Simulation summary

r2SCAN+rVV10 run on heterobilayer of PtSSe atop PtS₂ obtained from AbC CaB stacking by shifting the upper layer 5/12 of the cell's long diagonal, S-Pt-Se from the bottom, sites lettered from the bottom, anions in capitals, strained to a common lattice, AbC AbC is at 1/3 (remark: not checked against measurements) finished: energy difference ΔE from the AbC AbC configuration = 23.56 meV per unit cell, d_int (distance between the layers' facing atomic planes) = 2.871 Å, potential step ΔV (upper minus lower vacuum) = 704.7 mV
LDA run on parallel bilayer of CdI2-type ZnCl2 on PtS2 midway between AbC AbC and AbC BcA stacking, sites lettered from the bottom, anions in capitals, strained to a common lattice (remark: not checked against measurements) finished: energy difference ΔE from the AbC AbC configuration = 12.32 meV per unit cell, d_int (distance between the layers' facing atomic planes) = 3.057 Å, potential step ΔV (upper minus lower vacuum) = 177.8 mV
optB86b-vdW run on a parallel bilayer of MgCl2 on ZrS2 midway between AbC AbC and AbC BcA stacking, sites lettered from the bottom, anions in capitals, strained to a common lattice (remark: not checked against measurements) finished: energy difference ΔE from the AbC AbC configuration = 15.71 meV per unit cell, d_int (distance between the layers' facing atomic planes) = 3.165 Å, potential step ΔV (upper minus lower vacuum) = 95.6 mV
LDA run on bilayer of PtSSe (Se-Pt-S from the bottom) on PtSSe (S-Pt-Se from the bottom) in AbC CaB stacking, sites lettered from the bottom, anions in capitals (remark: not checked against measurements) finished: energy difference ΔE from the AbC AbC configuration = 108.83 meV per unit cell, d_int (distance between the layers' facing atomic planes) = 3.685 Å
rev-vdW-DF2 run on vertically stacked bilayer of HfSSe over SnS₂ (HfSSe ordered S-Hf-Se from below) in AbC BcA stacking, sites lettered from the bottom, anions in capitals, strained to a common lattice (remark: not checked against measurements; sensitive to the choice of valence shells) finished: energy difference ΔE from the AbC AbC configuration = 17.69 meV per unit cell, d_int (distance between the layers' facing atomic planes) = 3.049 Å
r2SCAN+rVV10 run on a bilayer of BiTeI (I-Bi-Te from the bottom) on BiTeI (Te-Bi-I from the bottom) with its upper layer shifted 1/6 of the cell's long diagonal from AbC CaB stacking, sites lettered from the bottom, anions in capitals, AbC AbC is at 1/3 (remark: not checked against measurements) finished: energy difference ΔE from the AbC AbC configuration = 50.09 meV per unit cell, d_int (distance between the layers' facing atomic planes) = 3.773 Å
r2SCAN+rVV10 run on parallel bilayer of MgCl2 midway between AbC AbC and AbC BcA stacking, sites lettered from the bottom, anions in capitals (remark: not checked against measurements) finished: energy difference ΔE from the AbC AbC configuration = 9.54 meV per unit cell, d_int (distance between the layers' facing atomic planes) = 3.215 Å
rev-vdW-DF2 run on SnSe₂/MgBr₂ heterostructure (SnSe₂ bottom, MgBr₂ top), layers parallel, AbC CaB stacking, sites lettered from the bottom, anions in capitals, strained to a common lattice (remark: not checked against measurements; sensitive to the choice of valence shells) finished: energy difference ΔE from the AbC AbC configuration = 60.59 meV per unit cell, d_int (distance between the layers' facing atomic planes) = 3.822 Å